DFT results

We ran HSE on a germanium dopant on an arsenic site in Pd₂AsTe [P2₁/c] (1 in 8) (remark: doubtful: it includes the strain energy of another functional's geometry) and found that its ΔE_sub is -0.30 eV.

We ran DFT-LDA on a tin dopant on a bismuth site in KP₂BiSe₆ [P2₁] (1 in 4) (remark: doubtful: it includes the strain energy of another functional's geometry) and found that its ΔE_sub is 0.49 eV.

When a hafnium dopant on a zirconium site (7-fold site) in Zr₅Te₄ [I4/m] (1 in 15) is calculated with r²SCAN, the ΔE_sub is 0.47 eV.

We ran r²SCAN+D3(BJ) on a neutral tantalum monovacancy in Ti₅Ta₂Pd [Fmm2] (32-atom cell, from the pure elements) and found that its ΔEf is 1.67 eV.